According to ωB97X-D3(BJ), the reactant complex of the gas-phase ligand exchange Sn(N(CH3)2)4 + Zn(C2H5)2 → Sn(N(CH3)2)3(C2H5) + Zn(N(CH3)2)(C2H5) (singlet) has a Sn–N separation for the bond that undergoes scission in the reaction of 2.03 angstrom, a MBO of the Sn–N bond that breaks in the reaction of 0.77, a Zn–C separation for the bond that undergoes scission in the reaction of 2.01 angstrom, a MBO of the Zn–C bond that breaks in the reaction of 0.95, a r(Sn–C) for the bond made in the reaction of 4.01 angstrom and a Sn-C Mayer bond order (bond formed by the reaction) of 0.00.

At the B3LYP-D4/C-PCM level, the second intermediate in the aqueous cleavage of the Sn-N bond of SnF3-NHSn(OH)3 (a cluster model of the oxidised surface of a nitride of Sn) by HF2⁻ (3 further explicit waters, etchant at 1 mol/L, a path on which the metal first binds the new group; at this point: with the bond whole and a new group other than water on the metal) shows an internuclear distance of the scissile Sn–N bond to the leaving group of 2.155 angstrom.